formula & space group & case & theory & remark & result \\
\hline
monoclinic HfNbSe$_2$Te$_2$ & C2/m, no. 12 & ε$_{biax}$ = +0.5% in the (100) plane & HSE & - & computed band gap 0.00 eV \\
trigonal Sr$_3$Ta$_2$TiO$_9$ & P$\bar{3}$m1, no. 164 & - & rev-vdW-DF2 & - & volume 12.9 Å³ per atom \\
tetragonal FeIr$_8$ & I4/mmm, no. 139 & - & r²SCAN & - & spin polarisation near the Fermi level 13.43 %; largest spin moment on one atom 3.087 μB \\
triclinic C$_{18}$H$_{12}$N$_4$ & P$\bar{1}$, no. 2 & ε$_{biax}$ = -1.5% in the (001) plane & optB86b-vdW & - & computed band gap 1.58 eV \\
monoclinic Ba$_2$BiTaO$_6$ & - & ε$_{biax}$ = -3% in the (010) plane & r²SCAN & doubtful & mean electron mass 0.54 electron masses \\
Ru2Ni & Cmcm & - & HSE & - & density of states within about 0.2 eV of the Fermi level 0.745 states/eV per atom; shear modulus (Hill average) 150.4 GPa; Young's modulus (Hill average) 387.6 GPa; Poisson's ratio (Hill average) 0.288; longitudinal speed of sound in a polycrystal 6.585 km/s; transverse speed of sound in a polycrystal 3.591 km/s \\
monoclinic Co$_3$PtSe$_4$S$_4$ & C2/m, no. 12 & - & HSE & - & computed band gap 0.00 eV \\
trigonal Sc$_3$NiZn$_2$ & P$\bar{3}$m1, no. 164 & external pressure of 12 GPa & SCAN & - & density of states within about 0.2 eV of the Fermi level 0.585 states/eV per atom \\
monoclinic Mo$_5$Ru$_3$Ni$_2$ & Cm, no. 8 & - & HSE & - & density of states within about 0.2 eV of the Fermi level 0.648 states/eV per atom \\
Ag2YGaGeO6 & C2 & - & GGA-PBEsol & - & hole mass (harmonic mean over directions) 1.579 m_e \\
tetragonal TiIr$_2$Ga & I4/mmm, no. 139 & - & GGA-PBEsol & - & bulk modulus 255 GPa \\
urea phase IV (CH$_4$N$_2$O) & - & external pressure of 2 GPa & r2SCAN+D3(BJ) & - & lowest optical phonon at the zone centre (negative if imaginary) 76.93 cm⁻¹ \\
C7H10O5 & P1 & at 2 GPa & rVV10 & - & lowest optical phonon at the zone centre (negative if imaginary) 91.01 cm⁻¹ \\
Ti6W5Al & Immm & +3% uniaxial strain along [100] & r²SCAN & - & density of states within about 0.4 eV of the Fermi level 1.054 states/eV per atom; energy relative to the unstrained cell 7.609 meV/atom; uniaxial stress, positive in tension 5.294 GPa \\
rhombohedral Cu$_6$Sn & R$\bar{3}$m, no. 166 & - & GFN1-xTB (tight binding) & - & volume 14.1 Å³ per atom \\
tetragonal Pb$_2$ZnGe$_2$O$_7$ & P$\bar{4}$2$_1$m, no. 113 & external pressure of 9 GPa & HSE & - & computed smallest direct gap 3.296 eV; median energy of the optical transitions 8.968 eV \\
Ta3ReS6Se2 & Imm2, orthorhombic & +3% biaxial strain parallel to (010) & r2SCAN+D3(BJ) & - & longest distance from Ta to its first shell of neighbours 2.594 Å; strain normal to the (010) plane -1.587 % \\
PoBiBr & P3m1 & +3% uniaxial strain along [11-20], other dimensions held & r2SCAN+D3(BJ) & - & onset of strong absorption (10 per μm) 1.869 eV; reflectance at 589 nm 41.17 %; refractive index at 589 nm 4.442; extinction coefficient at 589 nm 0.766; refractive index at 193 nm 0.619; extinction coefficient at 193 nm 1.172 \\
tetragonal LaCoNiAs$_2$ & P4/nmm, no. 129 & - & SOGGA & - & energy of formation -0.90 eV per atom \\
rhombohedral Ag$_3$TaSSe$_3$ & R3m, no. 160 & ε$_{biax}$ = +2% in the (11$\bar{2}$0) plane & r²SCAN & - & volume 30.2 Å³ per atom \\
orthorhombic NbNi$_5$Pd$_3$ & Imm2, no. 44 & - & r²SCAN & - & energy of formation -0.12 eV per atom \\
ReVNb2S8 & Imm2 & - & TASK & - & computed band gap 0.00 eV \\
tetragonal Sc$_2$FeGa$_4$Sn$_2$ & I4/mmm, no. 139 & ε$_{biax}$ = +0.75% in the (001) plane & LDA & doubtful & density of states within about 0.2 eV of the Fermi level 0.260 states/eV per atom \\
2H-barium nickelate & - & ε$_{biax}$ = -1% in the (0001) plane & r²SCAN & - & mean electron mass 1.42 electron masses \\